Calculated properties

Calculations on a hafnium atom occupying a titanium lattice site (Hf_Ti) (next to 3 C and 3 N) in Ti₃CN₂ (P-3m1) (16.7% Hf) with r2SCAN yield a density of states within about 0.4 eV of the Fermi level of 0.351 states/eV per atom. With WC, we obtain for a lithium atom occupying a nickel lattice site (Li_Ni) in NiAgCu₂Al₂ intermetallic (P4mm) (1 in 4) a density of states within about 0.4 eV of the Fermi level of 0.287 states/eV per atom. With r2SCAN, we obtain for a silicon atom occupying an antimony lattice site (Si_Sb) in silver antimonide Ag₃Sb (Pmmn) (under +1% of biaxial strain in the (010) plane, 25% Si) a density of states within about 0.4 eV of the Fermi level of 0.246 states/eV per atom. Calculations on a neutral niobium-on-tantalum antisite (Nb_Ta) in tantalum niobium phosphide TaNbP₂ (Imm2) (32-atom cell) with PBEsol yield a density of states within about 0.4 eV of the Fermi level of 0.290 states/eV per atom. With PBE+D3(BJ), we obtain for Te substituting for I (site 3 of 4) in AgInI4 (P-3m1) (1 in 24) a density of states within about 0.4 eV of the Fermi level of 0.698 states/eV per atom. Calculations on the silver selenide AgSe (F-43m) with r2SCAN+D3(BJ) yield a density of states within about 0.4 eV of the Fermi level of 0.796 states/eV per atom. With r2SCAN, we obtain for Hf₂CN (P-3m1) a density of states within about 0.4 eV of the Fermi level of 0.273 states/eV per atom. With r2SCAN, we obtain for a palladium atom occupying a nickel lattice site (Pd_Ni) in Al₃Ni₂ intermetallic (R-3m) (25% Pd) a density of states within about 0.4 eV of the Fermi level of 0.574 states/eV per atom. Calculations on an indium atom occupying a tin lattice site (In_Sn) in TiSnS₂Se₂ (P3m1) (1 in 4) with PBE+D3(BJ) yield a density of states within about 0.4 eV of the Fermi level of 0.277 states/eV per atom. Calculations on AlB2-type TaB₂ (P6/mmm) (under +0.75% of biaxial strain in the (0001) plane) with LDA yield a density of states within about 0.4 eV of the Fermi level of 0.317 states/eV per atom. Calculations on the scandium titanium nitride ScTi₃N₄ (Cmmm) with r2SCAN yield a density of states within about 0.4 eV of the Fermi level of 0.355 states/eV per atom. With PBE, we obtain for MoReS₃Te (P3m1) a density of states within about 0.4 eV of the Fermi level of 0.318 states/eV per atom. Calculations on the niobium aluminum carbide Nb₄AlC₃ (P6₃/mmc) with r2SCAN yield a density of states within about 0.4 eV of the Fermi level of 0.288 states/eV per atom. Calculations on cubic Ti₂C with r2SCAN yield a density of states within about 0.4 eV of the Fermi level of 0.503 states/eV per atom. Experimentally, CoPd3 (phase not stated) has an ordered moment of 2 μB (for Co, neutron diffraction). With SCAN, we obtain for L12 CoPd₃ (remark: doubtful: the cells may be in different spin or electronic states, so their differences needn't come from the stated change) a density of states within about 0.4 eV of the Fermi level of 1.346 states/eV per atom, a spin polarisation near the Fermi level of -71.17 % and a largest spin moment on one atom of 2.253 μB. With WC, we obtain for CuZnSe2 (R3m) a density of states within about 0.4 eV of the Fermi level of 0.522 states/eV per atom.